* La2Zr3Ge4 (space group P2_1/c): DFT-r2SCAN 4s-projected electron count per Ge site in the occupied bands 1.3, band center ε_4s − EF of occupied Ge states -8.38 eV, 4p-projected electron count per Ge site in the occupied bands 3.0, band center ε_4p − EF of occupied Ge states -2.32 eV
* Pt3Cu (space group Cmmm): DFT-r2SCAN N(EF) including spin-orbit coupling 0.73 per eV per atom, E_coh (SOC) 4.96 eV/atom